Q: What does r²SCAN, against HSE06's band edges give for a P substitutional on S (P_S) in chalcopyrite CuBS2?
A: The dopant acceptor level above the valence-band top is 1.18 eV and the defect's deepest level, from the nearer band edge is 1.18 eV.